1. monoclinic Cr4OF11 (space group P2, No. 3): r²SCAN+U and HSE06 (remark: signs depend on the cell's orientation) piezoelectric strain coefficient d14 0.4 pC/N, piezoelectric strain coefficient d16 -0.9 pC/N, piezoelectric strain coefficient d21 0.0 pC/N, piezoelectric strain coefficient d22 -0.5 pC/N, piezoelectric strain coefficient d23 -0.2 pC/N, piezoelectric strain coefficient d25 0.0 pC/N
2. Bi2MnGaO6 (space group P1): r²SCAN+U and HSE06 (remark: signs depend on the cell's orientation) piezoelectric strain coefficient d11 5.5 pC/N, piezoelectric strain coefficient d12 9.1 pC/N, piezoelectric strain coefficient d13 0.6 pC/N, piezoelectric strain coefficient d14 17.6 pC/N, piezoelectric strain coefficient d15 0.6 pC/N, piezoelectric strain coefficient d16 -53.9 pC/N
3. tetragonal MgCoCr4O8 (space group I-4m2, No. 119): r²SCAN+U and HSE06 (remark: signs depend on the cell's orientation) piezoelectric strain coefficient d15 1.3 pC/N, piezoelectric strain coefficient d31 0.8 pC/N
4. monoclinic SnV3O8 (space group Cm, No. 8): r²SCAN+U and HSE06 (remark: signs depend on the cell's orientation) piezoelectric strain coefficient d31 -0.4 pC/N, piezoelectric strain coefficient d32 -1.6 pC/N, piezoelectric strain coefficient d33 -2.0 pC/N, piezoelectric strain coefficient d35 0.5 pC/N